{"compound": "BaLaZr2O5", "space_group": "P4/mmm", "method": "r²SCAN+D3(BJ)-ATM", "D(E) averaged from about 0.2 eV below to about 0.2 eV above EF [states/eV per atom]": 0.202}
{"compound": "PdNi2Zn", "space_group": "P4/mmm", "method": "AM05+SOC", "D(E) averaged from about 0.2 eV below to about 0.2 eV above EF [states/eV per atom]": 1.047, "highest spin magnetic moment among all atomic sites [μB]": 0.525, "largest orbital moment magnitude on any atom [μB]": 0.039}
{"compound": "BaAu", "space_group": "P63/mmc", "system": "on the lattice of BaIr", "method": "TM", "D(E) averaged from about 0.2 eV below to about 0.2 eV above EF [states/eV per atom]": 0.765, "average Fermi velocity [10⁵ m/s]": 4.046}
{"compound": "Ta3MoO6", "space_group": "R3", "method": "HSE", "D(E) averaged from about 0.2 eV below to about 0.2 eV above EF [states/eV per atom]": 0.350}
{"compound": "Ti2V3C4", "space_group": "C2/m", "system": "at 8 GPa", "method": "HISS", "D(E) averaged from about 0.2 eV below to about 0.2 eV above EF [states/eV per atom]": 0.274}
{"compound": "Zn2CdAl2", "space_group": "I4/mmm", "system": "on the lattice of Zn2InAl2", "method": "r²SCAN+SOC", "D(E) averaged from about 0.2 eV below to about 0.2 eV above EF [states/eV per atom]": 0.389}
{"compound": "TiNbMoCu", "space_group": "F-43m", "system": "+1% biaxial strain in the (001) plane", "method": "AM05", "D(E) averaged from about 0.2 eV below to about 0.2 eV above EF [states/eV per atom]": 0.994, "average Fermi velocity [10⁵ m/s]": 3.353, "total energy per atom referenced to zero strain [meV atom⁻¹]": 1.341, "average in-plane stress (tensile positive) [GPa]": 1.663}
{"compound": "ordered Hf0.5Ti0.5Ge2", "space_group": "Amm2", "system": "+1.2% biaxial strain in the (001) plane", "method": "HSE", "D(E) averaged from about 0.2 eV below to about 0.2 eV above EF [states/eV per atom]": 0.243, "total energy per atom referenced to zero strain [meV atom⁻¹]": 3.830, "average in-plane stress (tensile positive) [GPa]": 2.929}
{"compound": "InB2NSb2", "space_group": "Cm", "method": "HSE", "remark": "doubtful", "D(E) averaged from about 0.2 eV below to about 0.2 eV above EF [states/eV per atom]": 0.159}
{"compound": "Sc2Co3Ga", "space_group": "R-3m", "system": "-1% uniaxial strain along [1-100]", "method": "LDA", "D(E) averaged from about 0.2 eV below to about 0.2 eV above EF [states/eV per atom]": 1.153, "total energy per atom referenced to zero strain [meV atom⁻¹]": 1.067, "uniaxial stress (tension positive) [GPa]": -2.040}
{"compound": "HfFe5", "space_group": "F-43m", "system": "+3.6% uniaxial strain along [110], other dimensions held", "method": "OFR2", "D(E) averaged from about 0.2 eV below to about 0.2 eV above EF [states/eV per atom]": 0.545, "spin polarization P close to the Fermi level [%]": -19.90, "highest spin magnetic moment among all atomic sites [μB]": 2.967}
{"compound": "InAl3N3As", "space_group": "P3m1", "method": "r²SCAN+D4", "D(E) averaged from about 0.2 eV below to about 0.2 eV above EF [states/eV per atom]": 0.103}
{"compound": "Sn3Si4C3", "space_group": "R3m", "system": "+2% biaxial strain in the (0001) plane", "method": "AM05", "remark": "doubtful", "D(E) averaged from about 0.2 eV below to about 0.2 eV above EF [states/eV per atom]": 0.147}
{"compound": "BaScAl", "space_group": "P4/nmm", "method": "GGA-PBEsol", "D(E) averaged from about 0.2 eV below to about 0.2 eV above EF [states/eV per atom]": 0.832, "G_Hill [GPa]": 15.32, "Hill-averaged Young's modulus [GPa]": 39.32, "elastic stiffness constant C11 [GPa]": 55.53, "elastic stiffness constant C12 [GPa]": 11.58, "elastic stiffness constant C13 [GPa]": 23.81}
{"compound": "FeCo4", "space_group": "R-3m", "method": "PBEsol+SOC", "D(E) averaged from about 0.2 eV below to about 0.2 eV above EF [states/eV per atom]": 1.089, "highest spin magnetic moment among all atomic sites [μB]": 2.441, "largest orbital moment magnitude on any atom [μB]": 0.076}
{"compound": "CdLaYAl", "space_group": "F-43m", "method": "r²SCAN-L", "D(E) averaged from about 0.2 eV below to about 0.2 eV above EF [states/eV per atom]": 0.758, "average Fermi velocity [10⁵ m/s]": 3.127}